trigonal yttrium oxyfluoride, antisite O on the F sublattice, at the chemical potential limit most favorable to the defect by r2SCAN with HSE06 band edges -> energy of defect formation with the Fermi level at the gap centre -0.46 eV
β-lithium orthotantalate in #15, Cl-for-O substitution, Wyckoff site 8f, x = 0.06, y = 0.14, z = 0.62, optimal growth conditions for forming this defect by r2SCAN with HSE06 band edges (remark: further charges may be stable) -> energy of defect formation with the Fermi level at the gap centre 0.70 eV